LaPd4Zn in P-6m2 by PBEsol => E_f -0.63 eV atom⁻¹
ZnAu2Ga in P63/mmc, at 10 GPa by PBEsol => V/N 16.2 Å^3/atom
Zr5Te4 in I4/m, +2% uniaxial strain along [100] by MS-PBEl => mean density of states in a window of roughly ±0.2 eV centred on EF 0.614 states/eV per atom
As2K2LiRb3 in R-3m, fixed Rb3K2LiSb2 cell by HSE06 => mean NN distance 3.273 angstrom, average distance from the As site to its first coordination shell 2.555 angstrom